DFT results

Q: What does r2SCAN+rVV10 give for a wurtzite-phase Al₀.₆₇Sc₀.₃₃N(0001) layer between two platinum (111) contacts held at the same potential (8 cation planes thick, ordered alloy with zigzag chains of the rarer cation, fcc Pt strained to fit the film, abrupt single-domain model, with Ga in place of all the outermost cations at its top interface, polarized away from the top interface, planes counted from the interface that the polarization points away from) (remark: not checked against measurements)?
A: The local density of states at the Fermi energy in cation plane 1 is 0.031 per eV per cation, the local density of states at the Fermi energy in cation plane 2 is 0.0029 per eV per cation, the local density of states at the Fermi energy in cation plane 3 is 0.00064 per eV per cation, the local density of states at the Fermi energy in cation plane 4 is 0.00011 per eV per cation, the local density of states at the Fermi energy in cation plane 5 is 0.00030 per eV per cation and the local density of states at the Fermi energy in cation plane 6 is 0.00075 per eV per cation.

Task: estimate the r2SCAN+rVV10 result for a shorted capacitor of polar (Pca21) Hf0.5Zr0.5O2 (111) between Pt(111) electrodes (6 cation planes thick, ordered alloy, fcc Pt strained to fit the film, abrupt single-domain model, polarization counted from cubic fluorite, polarized from bottom to top, with one O vacancy just under cation plane 2 from the bottom (by its place in the cubic fluorite), on a site that is fourfold in the bulk, one per 45 Å², neutral cell, planes counted from the interface that the polarization points away from) (remark: not checked against measurements; an electrode reconstructed).
Answer: local density of states at the Fermi energy in cation plane 1 0.040 per eV per cation, local density of states at the Fermi energy in cation plane 2 0.0021 per eV per cation, local density of states at the Fermi energy in cation plane 3 9.3e-05 per eV per cation, local density of states at the Fermi energy in cation plane 4 0.00012 per eV per cation, local density of states at the Fermi energy in cation plane 5 0.0024 per eV per cation and local density of states at the Fermi energy in cation plane 6 0.037 per eV per cation

Q: What does r2SCAN+rVV10 give for the short-circuited TiN(111)/Pca2_1-ZrO₂(001)/TiN(111) heterostructure with each electrode terminated by its Ti plane (8 cation planes thick, rock-salt TiN strained to fit the film, abrupt single-domain model, polarization counted from cubic fluorite, with 1/2 O removed and 1/2 N added for each outermost cation at its top interface, polarized away from the top interface, planes counted from the interface that the polarization points away from) (remark: not checked against measurements)?
A: The local density of states at the Fermi energy in cation plane 1 is 0.11 per eV per cation, the local density of states at the Fermi energy in cation plane 2 is 0.0085 per eV per cation, the local density of states at the Fermi energy in cation plane 3 is 0.0011 per eV per cation, the local density of states at the Fermi energy in cation plane 4 is 0.00076 per eV per cation, the local density of states at the Fermi energy in cation plane 5 is 0.0032 per eV per cation and the local density of states at the Fermi energy in cation plane 6 is 0.037 per eV per cation.

Task: estimate the r2SCAN+rVV10 result for a shorted capacitor of tetragonal (P4mm) PbTiO3 (001) between Pt(001) electrodes (17 cation planes thick, ending in TiO2, fcc Pt strained to fit the film, abrupt single-domain model, with Al in place of all the outermost cations at its top interface, polarized toward the top interface, planes counted from the interface that the polarization points away from) (remark: not checked against measurements).
Answer: local density of states at the Fermi energy in cation plane 1 0.053 per eV per cation, local density of states at the Fermi energy in cation plane 2 0.0034 per eV per cation, local density of states at the Fermi energy in cation plane 3 0.0016 per eV per cation, local density of states at the Fermi energy in cation plane 4 8.2e-05 per eV per cation, local density of states at the Fermi energy in cation plane 5 5.2e-05 per eV per cation and local density of states at the Fermi energy in cation plane 6 3.2e-06 per eV per cation

Q: What does r2SCAN+rVV10 give for a shorted capacitor of monoclinic (P21/c) ZrO2 (001) between RuAl(110) electrodes (8 cation planes thick, clamped to the polar phase's lattice, twofold axis a along the polar phase's long axis, CsCl-type RuAl strained to fit the film, abrupt single-domain model, planes counted from an interface, mean of both sides) (remark: not checked against measurements)?
A: The local density of states at the Fermi energy in cation plane 1 is 0.066 per eV per cation, the local density of states at the Fermi energy in cation plane 2 is 0.0030 per eV per cation, the local density of states at the Fermi energy in cation plane 3 is 0.00018 per eV per cation and the local density of states at the Fermi energy in cation plane 4 is 1e-05 per eV per cation.